Computed values

formula	symmetry	method	result
KGeH3	P21/m	r2SCAN shifted to the HSE06 gap	direct optical absorption onset E_onset at 1 μm⁻¹ 3.27 eV; computed absorption threshold measured from the band-gap energy 0.16 eV; direct optical absorption onset E_onset at 10 μm⁻¹ 3.43 eV; direct contribution to the absorption coefficient at 589 nm 0.00 per μm; maximum theoretical PV efficiency for a 0.5-micrometer-thick absorber (direct absorption only) 2.3 %
Ag4SbSe4	C2/m	r2SCAN+rVV10	N(E_F) with SOC 0.31 per eV per atom
BiInRuO6	P-31c	r2SCAN	magnetic moment at the Bi site -0.04 Bohr magnetons; magnetic moment at the Ru site 1.32 Bohr magnetons; magnetic moment at the O site 0.05 Bohr magnetons
Y2Ni3PdSi4	P-4m2	r2SCAN	volume-normalized absorption cross section of a small nanosphere in water (400–700 nm) 19 μm²/μm³; volume-normalized absorption cross section of a small nanosphere in water (700–1350 nm) 7.3 μm²/μm³
Ti3MoB4	Pm	r2SCAN	average Bader charge of Ti 1.40 e; average Bader charge of Mo 0.44 e; average Bader charge of B -1.16 e
InCrSnF6	P3m1	r2SCAN+U+rVV10	electron mass m* in the basal (ab) plane 1.7 m_0; m_e* along c 1.7 m_0
K3CeY3Se8	R-3m	r2SCAN+rVV10 shifted to the HSE06 gap	computed absorption threshold measured from the band-gap energy 0.41 eV; direct optical absorption onset E_onset at 10 μm⁻¹ 2.61 eV; direct contribution to the absorption coefficient at 589 nm 0.026 per μm; maximum theoretical PV efficiency for a 0.5-micrometer-thick absorber (direct absorption only) 12.8 %
InTi4S8	F-43m	r2SCAN	largest spin magnetic moment in an atom-centered sphere 0.52 Bohr magnetons; ΔE (lowest non-altermagnetic order minus lowest altermagnetic order) -53 meV per magnetic atom